Simulation summary

formula & space group & theory & ΔH$_f$ [eV/atom] \\
\hline
Ni2Ru2Ir & P21/m & r2SCAN & 0.06 \\
rhombohedral YZnAsO & R-3m & r2SCAN & -2.03 \\
hexagonal NbVGaC & P-6m2 & r2SCAN & -0.56 \\
monoclinic NaAg(CN)$_2$ & C2/c & r2SCAN & -0.01 \\
trigonal BaCaAu$_2$Al$_2$ & P-3m1 & r2SCAN & -0.64 \\
trigonal SrNbAsO$_6$ & P312 & r2SCAN & -2.46 \\
monoclinic K$_3$CeSb$_2$Te$_6$ & C2/m & r2SCAN+rVV10 & -0.95 \\
TaNiGe & P4/nmm & r2SCAN & -0.40 \\
orthorhombic FeBON & Pmc2$_1$ & r2SCAN & -1.14 \\
cubic CuAl$_5$Se$_8$ & F-43m & r2SCAN & -0.91 \\
monoclinic Ba$_3$Au$_3$Sn & C2/m & r2SCAN & -0.74 \\
tetragonal LaSc$_4$Ag$_5$ & P4/mmm & r2SCAN & -0.26 \\
monoclinic Mg$_3$GaSn$_2$ & C2/c & r2SCAN & -0.07 \\
VPd5Pt6 & Immm & r2SCAN & -0.21 \\
K3Bi3UTe8 & R-3m & r2SCAN+rVV10 & -0.76 \\
Pr2Zn3Ge6 & Cmcm & r2SCAN & -0.44 \\
orthorhombic NiIrGe$_2$ & Pmc2$_1$ & r2SCAN & -0.31 \\
cubic LiZrPtAl & F-43m & r2SCAN & -0.96 \\
Rh3Zn2Ge & P-3m1 & r2SCAN & -0.57 \\
monoclinic KEuVSe$_4$ & P2$_1$/m & r2SCAN+rVV10 & -1.42 \\
orthorhombic Ra$_2$MnAs$_2$ & Ibam & r2SCAN+rVV10 & -1.07 \\
monoclinic NiIr$_2$Ge$_4$ & C2/m & r2SCAN & -0.24 \\
tetragonal Ti$_4$Rh$_{15}$Sn & P4/mmm & r2SCAN & -0.59 \\
KSrVSe4 & P21/m & r2SCAN+rVV10 & -1.41 \\
trigonal NaSrLaH$_6$ & P3 & r2SCAN & -0.58 \\
monoclinic Pd$_4$AuIn & C2/m & r2SCAN & -0.35 \\
trigonal Ni$_2$Ga & P-3m1 & r2SCAN & -0.31 \\
tetragonal La$_2$Pd$_9$Au & P4/mmm & r2SCAN & -0.55 \\
trigonal Sn$_2$PoS$_6$ & P-31m & r2SCAN+rVV10 & -0.36 \\
trigonal BaCd$_2$Sb$_2$ & P-3m1 & r2SCAN+rVV10 & -0.68 \\
rhombohedral Bi$_2$AlCrO$_6$ & R3 & r2SCAN+U & -2.10 \\
Cs6AgCl5 & C2/m & r2SCAN+rVV10 & -1.87 \\